Simulation summary

methyl-functionalized amorphous SiO₂ (model of SiOCH) with 2.8 Si-CH₃/nm² and 1.4 OH/nm², reaction O-H* + Ru(EtCp)(NC4H4) → O-Ru(EtCp)* + pyrrole (Ru(EtCp)(NC4H4) = (ethylcyclopentadienyl)(pyrrolyl)ruthenium) at a full inhibitor layer of bis(dimethylamino)dimethylsilane (bound by SiMe2(NMe2)2 + H* → SiC4H12N* + C2H7N; 0.7 per nm²), 1.45 nm² of surface per supercell
functional: ωB97M-V//r²SCAN+rVV10
remark: not checked against measurements; from a constrained structure, not a true saddle; one patch of a glass that a learned potential made; the slab may have a lower form; the true top may be higher
ETS relative to the separated reactants: 0.46 eV
activation energy Ea referenced to the adsorbed state: 1.24 eV
ΔE‡ shift of the TS level by the inhibitor (inhibited − uninhibited, best site on each): 0.19 eV

TiO2 in P42/mnm, slip by [001] on (010), between atomic planes 0.90 Å apart
functional: LDA on r²SCAN geometries
remark: not checked against measurements; the crystal is soft or unstable, so it depends on the cell's height
γ_usf with in-plane atomic positions held fixed and relaxation along the plane normal: 2045 mJ/m²

Mg at the Σ3 symmetric tilt boundary with (111) boundary plane and [1-10] tilt axis in fcc Al, solute coverage of one atom per 0.83 nm²
functional: PBEsol
remark: only its sign in r2SCAN was checked against measurements
Rice-Wang change in work of separation per solute atom, solute at its most stable site on either fracture surface (negative if embrittling): -0.27 eV

amorphous-phase In₂O₃, O atom (bonded to 4 In at 2.15 to 2.39 Å), quenched structure 4, no defects
functional: r2SCAN
remark: such values missed their lab check; a learned potential made the glass
¹⁷O NMR quadrupolar coupling parameter C_Q: 3.28 MHz
EFG asymmetry parameter η: 0.40

wurtzite GaN in P6₃mc, phosphorus–hydrogen defect pair (P_N–Hᵢ), charge 0, spin 1/2, about Cs symmetry, nucleus: Ga with 3 N at 1.93 to 1.94 Å and 1 P at 2.27 Å, 3.95 Å from the atom with the most spin
functional: PBEsol on HSE06 geometries
remark: this charge is never the stable one; the isotropic part lacks core polarization
isotropic hyperfine parameter a(⁶⁹Ga): 673 MHz
⁶⁹Ga anisotropic hyperfine parameter b (A∥ = a + 2b): 43.5 MHz

polar orthorhombic (Pca21) Hf0.5Zr0.5O2, stress-free, one quasi-random Hf16Zr16O64 cell, uniform polarization reversal with oxygen crossing the cation planes, through Pbcm
functional: r²SCAN+rVV10
remark: this method missed its lab check; real films switch at far lower fields
intrinsic switching field from the maximum slope of the energy path, forward: 15.5 MV/cm
intrinsic coercive field for backward switching, from the steepest slope of the energy path: 15.6 MV/cm

intermediate in the gas-phase ligand-exchange reaction InF₃ + Al(CH₃)₂Cl → InClF₂ + Al(CH₃)₂F, in the singlet state, with the new bonds and those yet to be cleaved
functional: PBE0-D3(BJ)//ωB97X-D3(BJ)
remark: not checked against measurements
298 K enthalpy referenced to the isolated reactants: -204.8 kJ mol⁻¹

SiMeCl3 adsorbed on Ir(111), with a quarter layer of O in fcc hollows (2×2), coverage 0.98 per nm², reacted: split into SiCH3Cl2 (on Ir and O) and Cl (on Ir), 1 Si-Cl bond opened
functional: vdW-DF2
remark: not checked against measurements; other products may be lower
energy of reactive adsorption from the gas phase, negative for exothermic adsorption: -1.22 eV

adsorbed Si₃H₈ + adsorbed Cl → adsorbed SiH₃SiH₂SiH₂ + adsorbed HCl on Si-terminated NbSi₂(10-12)
functional: harmonic transition-state theory on RPBE//rev-vdW-DF2
remark: a lower path, on which other bonds change too, may exist
log10 of the forward rate coefficient in s⁻¹ per surface site at 200 °C, for unit coverages of the reactants: -4.7
log10 of the forward rate coefficient in s⁻¹ per surface site at 300 °C, for unit coverages of the reactants: -1.3
log10 of the forward rate coefficient in s⁻¹ per surface site at 400 °C, for unit coverages of the reactants: 1.1
log₁₀(k_−1/s⁻¹), reverse step, per site with θ = 1 for each reacting adsorbate, T = 300 °C: 2.4

wurtzite AlN in P6₃mc, antisite aluminum on the nitrogen sublattice (Al_N), charge -1, spin 1/2, about Cs symmetry, nucleus: Al with 3 N at 1.89 to 1.90 Å and 1 Al at 2.25 Å, 2.25 Å from the atom with the most spin
functional: PBEsol on HSE06 geometries
remark: the isotropic part lacks core polarization
isotropic ²⁷Al HFCC: -18.7 MHz
axial part b of the aluminum-27 hyperfine interaction (A∥ = A_iso + 2b): -0.74 MHz

amorphous In-Ga-Zn oxide (In:Ga:Zn = 5:1:3), O atom (bonded to 2 In and 1 Ga; to 3 In and 1 Ga without the defect; 3.66 Å from the defect) at interstitial H (charge +1; as a hydroxyl; nearest metals Zn at 2.4 Å, In at 2.7 Å, In at 2.9 Å, In at 2.9 Å and In at 2.9 Å)
functional: r2SCAN
remark: such values missed their lab check; a learned potential made the glass; includes a lasting rearrangement of the glass
¹⁷O NMR quadrupolar coupling parameter C_Q: 3.92 MHz
EFG asymmetry parameter η: 0.86

YAG (Y3Al5O12) in Ia-3d, interstitial Mo
functional: DD-RSH-CAM
remark: a lower state may be missing; less sure for a partly filled d or f shell; the host's gap may be too wide; this method missed its lab check
transition level (5+/4+) above Ev: 2.30 eV
transition level (5+/4+) below Ec: 5.79 eV
transition level (4+/3+) above Ev: 3.58 eV
transition level (4+/3+) below Ec: 4.51 eV
triple donor level (3+/2+) above Ev: 5.27 eV
triple donor level (3+/2+) below Ec: 2.82 eV

excess oxygen atom in a-W₄N, one cell, most stable site, distances to neighboring W atoms 2.01, 2.02, 2.07 and 2.10 Å, without ZPE correction
functional: RPBE on rescaled r²SCAN geometries
remark: not checked against measurements; a learned potential made the glass
solution energy per atom at the most stable site relative to triplet O₂ gas: -1.88 eV

TiN in Fm-3m, Ga on Ti's site at the coherent twin boundary through the cations on (111)
functional: r2SCAN
gallium Bader net charge at the nearest site to the fault plane: 1.59 e
nearest-neighbour distance of Ga at the site closest to the fault plane: 2.157 Å
Bader charge of Ga far from the fault: 1.76 e
nearest-neighbor distance of Ga far from the fault: 2.083 Å
defect relaxation volume away from the fault, in the bulk-like region: 0.4 Å^3

Si2ON2 in Cmc21, S on O's site
functional: HSE06
max. stable charge state q: 1 e
lowest stable defect charge state: -2 e

the reaction NBN* → BN* + N* on Rh(111)
functional: r²SCAN+rVV10//rev-vdW-DF2
remark: the same calculation in rev-vdW-DF2 missed its lab check; the slab's lower magnetic state isn't used
activation barrier relative to the adsorbed reactant: 1.11 eV

water attack on cluster-modeled GaP (GaCl₂(H₂O)-PH₂) with Ga-P bond rupture in aqueous solution, pure-water hydrolysis, 3 explicit water molecules added
functional: r²SCAN-D4/SMD//B3LYP-D4
remark: this method missed its lab check; the metal has fewer neighbors than in many solids, so may react far more easily than its film; the metal may hold too few waters; ωB97M-V's barriers on metals are below measured ones
effective activation Gibbs energy at 25 °C (maximum rise above the lowest preceding minimum, reactants included): 45.6 kJ mol⁻¹
decadic logarithm of the Eyring–Polanyi rate per bond in s⁻¹ at 25 °C in neat water: 4.8

hydrogenated amorphous silicon-carbon alloy (a-SiC:H) with 42 at.% H (model composition Si₄₀C₄₄H₆₀), reaction Si-H + NH3 → Si-NH2 + H2 of one molecule with one Si-H bond, attack at Si bearing 1 H and 3 C, leaving H attached to 1 Si, at one 1.49 Å bond selected for a low-energy TS
functional: PBE0-D3(BJ) on r²SCAN+rVV10 geometries
remark: the glass is a bond-switching model
calculated electronic gap of the cell at k = 0 before the gas molecule enters: 4.32 eV
calculated Γ-point band gap of the supercell in the pre-reaction complex: 4.33 eV
calculated HOMO–LUMO gap of the product cell at Γ: 4.34 eV

non-crystalline In–Ga–Zn oxide with [In]:[Ga]:[Zn] = 3:2:1, O atom (bonded to 3 In at 2.06 to 2.11 Å), quenched structure 2, no defects
functional: LAK on r²SCAN geometries
remark: such values missed their lab check; a learned potential made the glass
¹⁷O NMR quadrupolar coupling parameter C_Q: 4.51 MHz

non-crystalline In–Ga–Zn oxide with [In]:[Ga]:[Zn] = 1:2:1, Zn atom (bonded to 5 O; to 4 O without the defect; 3.97 Å from the defect) at an O vacancy holding one H (charge -1; as H on metal; the missing O was bonded to 3 Ga; nearest metals Ga at 1.4 Å, Zn at 2.0 Å, Ga at 2.3 Å, Zn at 3.0 Å and Ga at 3.2 Å)
functional: LAK on r²SCAN geometries
remark: such values missed their lab check; a learned potential made the glass; metals trap two of the electrons, and in HSE06 such forms are almost never as stable as charge +1; the sign means little, as η is near 1
nuclear quadrupole coupling constant C_Q of ⁶⁷Zn: 32.8 MHz

β-Ga₂O₃ in C2/m, mercury-on-gallium substitution (Hg_Ga), 6-fold O-coordinated Ga site, mean distance 2.00 Å, total magnetic moment 2 μB for q = +1 and 1 μB for q = 0
functional: r²SCAN + one-dimensional multiphonon theory with HSE06 coupling
remark: from an extrapolated curve; other routes probably dominate; such values missed their lab check badly, and real capture can be far faster
electron capture cross-section σn at 300 K via direct multiphonon emission, defect charge q = +1 before capture: 9.4e-23 cm²

gaseous SnMe3(Me-amd), name: (N,N'-dimethylacetamidinato)trimethyltin
functional: ωB97X-D3(BJ)
zero point energy (ZPE): 6.547 eV

charge-compensated Sc-doped tetragonal Hf₀.₇₅Zr₀.₂₅O₂ (P42/nmc) with Sc on 6.25% of cation sites and vacancies on 1.56% of O sites, stress-free, Hf₂₃Zr₇Sc₂O₆₃ SQS supercell, one configuration
functional: r²SCAN+rVV10
remark: not checked against measurements
ε∞ (mean): 4.82

hydrogen–potassium neutral-atom pair in isolation, lowest electronic state found, relative to the separated-atom limit
functional: scalar-relativistic MP2
remark: not checked against measurements
pair interaction energy at an interatomic distance of 0.05 Å: 3924.9 eV
pair interaction energy at an interatomic distance of 0.07 Å: 2515.8 eV
pair interaction energy at an interatomic distance of 0.1 Å: 1507.6 eV
pair interaction energy at an interatomic distance of 0.125 Å: 1068.1 eV
pair interaction energy at an interatomic distance of 0.15 Å: 796.4 eV
pair interaction energy at an interatomic distance of 0.2 Å: 493.7 eV

alpha-AlF3 in R-3c, interstitial Ti, with the pure elements as reservoirs
functional: r²SCAN with HSE06 band edges
remark: a lower state may be missing; an unsure finite-size correction; not checked against measurements
formation energy with the Fermi level at midgap: 0.56 eV
equilibrium charge state for a mid-gap Fermi level: 2 e

amorphous oxide of In and Ga in the atomic ratio 1:2, O atom (bonded to 2 In and 2 Ga; 2.90 Å from the defect) at interstitial H (charge -1; as a hydroxyl; nearest metals In at 2.6 Å, In at 2.8 Å, Ga at 2.9 Å, Ga at 3.0 Å and Ga at 3.4 Å)
functional: r2SCAN
remark: such values missed their lab check; a learned potential made the glass; metals trap two of the electrons, and in HSE06 such forms are almost never as stable as charge +1; the sign means little, as η is near 1
¹⁷O NMR quadrupolar coupling parameter C_Q: 1.82 MHz
EFG asymmetry parameter η: 0.92

single Ta vacancy at the mixed Si/Ta-terminated Ta₂Si(101) surface (CuAl₂ type), most stable termination, unreconstructed
functional: PBEsol
remark: not checked against measurements; this ideal face wouldn't be stable in equilibrium
effective formation energy at 300 °C relative to the stoichiometric bulk crystal: 0.21 eV

gas-phase ion-pair formation e⁻ + YH(vinyl)2 → Y(vinyl)2⁺ + H⁻ + e⁻
functional: B2GP-PLYP-D3(BJ)//ωB97X-D3(BJ)
remark: not checked against measurements
Eth (thermochemical, 0 K): 7.84 eV

hydroxylated m-HfO₂(-111) slab with 2.3 singly coordinated and 2.3 bridge-bonded OH groups per nm² of surface, surface Hf atom (bonded to 7 O; 1.5 Å below the adsorbate-free surface's top heavy atom) beside the adsorbed product of the step O-H* + SiMe3(NMe2) → O-SiMe3* + HNMe2, at a coverage of 0.76/nm²
functional: r²SCAN+rVV10
remark: the product may have lower forms
minimum Hf–O bond length: 2.10 Å
longest Hf–O bond: 2.30 Å

CNH₂(ads) → CNH(ads) + H(ads) on the Ru(0001) surface
functional: r²SCAN+rVV10//rev-vdW-DF2
remark: the same calculation in rev-vdW-DF2 missed its lab check
activation barrier relative to the adsorbed reactant: 1.25 eV

aqueous reaction of the HF₂⁻ ion with Ge(OH)₃-NHGe(OH)₃ (a model cluster for the oxidised surface of germanium nitride) that breaks the Ge–N bond, 3 additional explicit H₂O, etchant at 1 mol L⁻¹, associative reaction path
functional: ωB97M-V/C-PCM//B3LYP-D4
remark: this method missed its lab check; in ωB97M-V/SMD it lies below a neighboring minimum, so is no barrier from that side
Gibbs energy of activation Δ‡G for TS1 measured from the isolated reactants (formation of the Ge-F bond, 25 °C): 13.3 kJ mol⁻¹

Mg-doped anatase TiO₂ with 1 Mg on the Ti sublattice and 2 H at interstitial sites per 8 f.u., most stable of the configurations tested, unstressed P1 structure, axes as in ideal anatase with a ≤ b, single-domain constant-strain values at 0 K
functional: PBEsol
remark: the same calculation in r2SCAN+rVV10 missed its lab check
average static permittivity ⟨εs⟩: 52.0
εs along a: 64.1
static dielectric constant along b: 68.3
static k value in the c direction: 23.7